Formula  Space group  Theory  Result
AgF6PbSc  No. 163  r2SCAN  n(Sc 3d) per atom summed over filled states 1.0; Sc 3d-band center vs. VBM (occupied states) -4.39 eV; n(F 2p) per atom summed over filled states 5.6; F 2p-band center vs. VBM (occupied states) -3.76 eV
Pt2NiIn  I4/mmm  r2SCAN  n(In 5p) per atom summed over filled states 2.3; In 5p-band center vs. EF (occupied states) -4.42 eV
K2TiTeO6  R3  r2SCAN  n(K 3p) per atom summed over filled states 6.0; K 3p-band center vs. VBM (occupied states) -11.05 eV; n(Ti 3d) per atom summed over filled states 1.9; Ti 3d-band center vs. VBM (occupied states) -2.36 eV; n(Te 5s) per atom summed over filled states 0.7; Te 5s-band center vs. VBM (occupied states) -8.43 eV
AsK3Nb2Se11  No. 9  r²SCAN+rVV10  n(Se 4p) per atom summed over filled states 4.4; Se 4p-band center vs. VBM (occupied states) -2.33 eV